Calculated properties

With DFT-LDA, we obtain for NbW2MoSe8 (space group Pmm2) (remark: doubtful: the average over energy may be far from the value at the Fermi level itself, and can even change the other way) an electronic density of states near the Fermi level (within about 0.4 eV) of 0.269 states/eV per atom.
With GGA-PBE, we obtain for B5 In1 N6 (space group P3m1) an electronic density of states near the Fermi level (within about 0.4 eV) of 0.144 states/eV per atom.
Calculations on Co3 Ge1 Ni1 Si1 (space group Pm) (biaxial ε∥ = +1.5%, (010) plane) with GGA-PBE yield an electronic density of states near the Fermi level (within about 0.4 eV) of 0.866 states/eV per atom, a spin polarization near EF of -29.19 %, a maximum spin magnetic moment on a single atom of 0.795 μB, a strain energy per atom of 4.389 meV/atom and an average in-plane stress (tensile positive) of 4.065 GPa.
With GGA-PBE, we obtain for Co4 Hf4 Si7 (space group I4/mmm) (-3% (001) biaxial strain, out-of-plane dimension fixed) an electronic density of states near the Fermi level (within about 0.4 eV) of 0.449 states/eV per atom, a strain energy per atom of 41.07 meV/atom and an average in-plane stress (tensile positive) of -16.77 GPa.
With GGA-PBEsol, we obtain for Co1 Fe1 Sn2 (space group P2/m) an electronic density of states near the Fermi level (within about 0.4 eV) of 0.916 states/eV per atom, a spin polarization near EF of -41.32 % and a maximum spin magnetic moment on a single atom of 1.605 μB.
With r²SCAN, we obtain for Ge1 O8 Si1 W2 (space group Cmm2) an electronic density of states near the Fermi level (within about 0.4 eV) of 0.255 states/eV per atom.
Calculations on Nb1 O4 W1 (space group P-42_1m) with GGA-PBEsol yield an electronic density of states near the Fermi level (within about 0.4 eV) of 0.378 states/eV per atom.
With rev-vdW-DF2, we obtain for Ge1 W1 (space group P2_13) an electronic density of states near the Fermi level (within about 0.4 eV) of 0.622 states/eV per atom.
Calculations on TiMn2 (space group P63/mmc) (+3% uniaxial strain along [1-100], other dimensions held) with GGA-PBEsol yield an electronic density of states near the Fermi level (within about 0.4 eV) of 1.332 states/eV per atom, a strain energy per atom of 10.12 meV/atom and a uniaxial stress (+ tensile, − compressive) of 8.913 GPa.
With rev-vdW-DF2, we obtain for Hf4SSe6Te (space group P3m1) an electronic density of states near the Fermi level (within about 0.4 eV) of 0.117 states/eV per atom.
With GGA-PBEsol, we obtain for Nb1 Si2 Zr1 (space group Pmc2_1) an electronic density of states near the Fermi level (within about 0.4 eV) of 0.469 states/eV per atom.
Calculations on RuCo3Si8 (space group Cmmm) with DFT-LDA yield an electronic density of states near the Fermi level (within about 0.4 eV) of 0.384 states/eV per atom.
With GGA-PBEsol, we obtain for Si11 Sn1 (space group P3m1) (at the lattice parameters of GeSi11) an electronic density of states near the Fermi level (within about 0.4 eV) of 0.084 states/eV per atom.
Calculations on Al12 Cr1 Mo1 Ti2 (space group P4/mmm) (+0.75% uniaxial deformation along [100]) with GGA-PBEsol yield an electronic density of states near the Fermi level (within about 0.4 eV) of 0.425 states/eV per atom, a spin polarization near EF of 2.83 %, a maximum spin magnetic moment on a single atom of 1.704 μB, a strain energy per atom of 0.352 meV/atom and a uniaxial stress (+ tensile, − compressive) of 1.132 GPa.
Calculations on Al1 B1 P2 (space group P-6m2) with PBE+D3(BJ) yield an electronic density of states near the Fermi level (within about 0.4 eV) of 0.290 states/eV per atom.
Calculations on Ga1 Mo4 S4 Se4 (space group Cm) (-2.25% uniaxial deformation along [001]) with GGA-PBEsol (remark: doubtful) yield an electronic density of states near the Fermi level (within about 0.4 eV) of 0.319 states/eV per atom and a spin polarization near EF of -14.79 %.
With GGA-PBEsol, we obtain for cubic perovskite SrFeO3 (space group Pm-3m) (no spin) (remark: doubtful) an electronic density of states near the Fermi level (within about 0.4 eV) of 1.238 states/eV per atom.
Calculations on Hf3Zr4N7 (space group C2/m) (+3% biaxial strain in the (100) plane, other dimensions held) with DFT-LDA yield an electronic density of states near the Fermi level (within about 0.4 eV) of 0.323 states/eV per atom, a strain energy per atom of 40.76 meV/atom and an average in-plane stress (tensile positive) of 17.79 GPa.
Calculations on Mo2 Nb2 S5 Se3 (space group P3m1) with DFT-LDA (remark: doubtful) yield an electronic density of states near the Fermi level (within about 0.4 eV) of 0.378 states/eV per atom.
With GGA-PBE, we obtain for C4 Nb5 Ta2 Ti1 (space group P3m1) an electronic density of states near the Fermi level (within about 0.4 eV) of 0.514 states/eV per atom.
Calculations on Co5 Ge2 Pd3 Si2 (space group Pmm2) (under an applied pressure of 1.5 GPa) with GGA-PBE yield an electronic density of states near the Fermi level (within about 0.4 eV) of 0.783 states/eV per atom, a spin polarization near EF of -18.11 % and a maximum spin magnetic moment on a single atom of 0.644 μB.
With TPSS, we obtain for Mo1 Nb2 Ru9 (space group P4/mmm) (under an applied pressure of 6 GPa) an electronic density of states near the Fermi level (within about 0.4 eV) of 1.002 states/eV per atom.
With GGA-PBE, we obtain for Ni1 Pd1 Si2 (space group Pmm2) an electronic density of states near the Fermi level (within about 0.4 eV) of 0.280 states/eV per atom.
Calculations on Ca1 Ga1 Pt1 (space group Pnma) (-2% uniaxial deformation along [100]) with r²SCAN yield an electronic density of states near the Fermi level (within about 0.4 eV) of 0.496 states/eV per atom, a strain energy per atom of 2.010 meV/atom and a uniaxial stress (+ tensile, − compressive) of -1.678 GPa.